First-principles data

PET-OMat-S (machine-learned potential) run on Sc-Rh-Zn compound Sc3Rh4Zn (#166) finished: compression modulus = 140 GPa
HSE06 run on Hf4InN3 (P63/mmc), neutral In-on-Hf antisite (6-fold site), 48-atom cell, from the pure elements (remark: doubtful: it includes the strain energy of another functional's geometry) finished: formation energy E_f = 5.39 eV
r²SCAN+rVV10 run on NiC2N2S2 (C2/m), Ga substituting for Ni, 1 in 4 finished: lattice constant a = 10.39 Å, unit-cell parameter b = 3.659 Å, c lattice constant = 6.051 Å, average nearest-neighbor distance at the 2-coordinate dopant site = 1.976 Å, atomic volume change ΔΩ/Ω0 = 1.306 %
r2SCAN run on Ca6Ag16N (Im-3m), Zr substituting for Ca, 1 in 12 finished: lattice constant a = 9.770 Å, average nearest-neighbor distance at the doped site = 1.969 Å, atomic volume change ΔΩ/Ω0 = -0.302 %
r²SCAN+rVV10 run on Co-Pd-Ni compound Co6PdNi (#156), (11-20) face, 6.3 Å film finished: N(E) within ~0.2 eV of EF = 0.813 states/eV per atom, spin polarization near the Fermi level = -66.24 %, maximum atom-resolved spin moment = 2.199 μB
LDA run on Ru-Co-Ag compound Ru6CoAg (#123), Au on the Ag site (Au(Ag)), 1 in 4 finished: N(E) within ~0.4 eV of EF = 1.310 states/eV per atom
PBEsol run on indium tin oxide In2SnO5 (#63) finished: electron effective mass m* = 0.20 m_e
r2SCAN run on Rh-Co-Ni compound RhCo5Ni2 (#59), (100) face, 4.0 Å film finished: E_vac − EF = 5.01 eV
CAM-B3LYP run on AtNaO6Ra2 (#225), neutral O vacancy defect (Vac(O)), 30-atom cell finished: calculated highest occupied to lowest unoccupied eigenvalue gap = 3.914 eV
PBE0 run on bct silicon (#139) finished: calculated bandgap energy = 1.58 eV; vs lab value: Si (Fd-3m): band gap 1.14 eV (undoped)
HSE06 run on Pd6InSb (P-6m2) finished: N(E) within ~0.4 eV of EF = 0.304 states/eV per atom
r2SCAN run on C2SiTi2W (#156), neutral Si antisite on the W site (Si(W)) (3-fold site), 48-atom cell finished: N(E) within ~0.4 eV of EF = 0.348 states/eV per atom
mBEEF run on La-Ir-Pt compound La3IrPt2 (#12), Ag on the Pt site (Ag(Pt)) (site 2 of 2), 1 in 12 (remark: doubtful: it includes the strain energy of another functional's geometry) finished: energy of substitution = 2.13 eV
LDA run on BNbO4 (#216), (110) face, 8.1 Å film finished: electron affinity (EA) = 5.44 eV
SOGGA run on Fe3Ge (Pm-3m), Be substituting for Fe, 1 in 24 (remark: doubtful) finished: total spin magnetic moment of the cell = 49.47 μB
optB88-vdW run on V-In compound V2In (#139), (110) face, 6.7 Å film finished: E_vac − EF = 4.60 eV
optB88-vdW run on Ni-Au-In compound Ni4AuIn (#216), neutral In vacancy defect (Vac(In)), 24-atom cell, from the pure elements (remark: not the ground state; doubtful: it includes the strain energy of another functional's geometry) finished: formation energy E_f = 1.82 eV
HSE06 run on Zr-Rh-In compound Zr2Rh2In (#127), (100) face, 7.5 Å film finished: N(E) within ~0.2 eV of EF = 0.452 states/eV per atom
optB88-vdW run on sodium rhenium fluoride NaReF6 (#225) finished: N(E) within ~0.4 eV of EF = 0.519 states/eV per atom, spin polarization near the Fermi level = 99.82 %, maximum atom-resolved spin moment = 1.404 μB
PET-MAD-S 1.6+D3(BJ) (machine-learned potential) run on SbAs3Se8 (Cm) finished: mean atomic volume = 26.2 Å³ per atom
r2SCAN run on Heusler AlCo2Nb, In on the Nb site (In(Nb)), 1 in 8 finished: energy of substitution = 1.67 eV
r2SCAN run on VNi6In (P4/mmm) finished: N(E) within ~0.4 eV of EF = 0.626 states/eV per atom
HSE06 run on barium magnesium germanide BaMgGe (#198), (110) face, 10.2 Å film finished: VBM depth below vacuum = 2.63 eV
PBEsol run on Al10Co4Ir3NiPt2 (#8) finished: mean atomic volume = 12.6 Å³ per atom
optB88-vdW run on La-Ru-Sn compound La6RuSn2 (#189), (10-10) face, 21.8 Å film finished: N(E) within ~0.2 eV of EF = 1.124 states/eV per atom
HSE03 run on MoN (molybdenum mononitride) (#156), Cd on the Mo site (Cd(Mo)), 1 in 18 finished: N(E) within ~0.4 eV of EF = 0.429 states/eV per atom
LDA run on Co-Pd compound Co5Pd3 (#156), (11-20) face, 6.5 Å film finished: E_vac − EF = 4.73 eV
r2SCAN run on CrWN2 (Cm), Mn substituting for Cr, 1 in 8 finished: N(E) within ~0.4 eV of EF = 0.347 states/eV per atom, spin polarization near the Fermi level = -4.04 %, total spin magnetic moment of the cell = 0.844 μB, maximum atom-resolved spin moment = 3.945 μB
GAM run on Ru-Ni-Cu compound RuNi2Cu (#160), (11-20) face, 5.1 Å film finished: N(E) within ~0.2 eV of EF = 1.538 states/eV per atom, spin polarization near the Fermi level = -47.05 %, maximum atom-resolved spin moment = 1.562 μB
PBEsol run on CoNi2Si3 (P4/mmm) finished: mean atomic volume = 10.8 Å³ per atom
r²SCAN+rVV10 run on chalcopyrite zinc tin arsenide (#122), Ti on the Sn site (Ti(Sn)), 1 in 8 finished: energy of substitution = -0.41 eV
HSE06+BSE run on strontium tin sulfide SrSnS2 (#11), (010) face, 4.1 Å film finished: binding energy E_bind of the lowest momentum-direct exciton = 1.118 eV, lowest bright exciton energy = 1.989 eV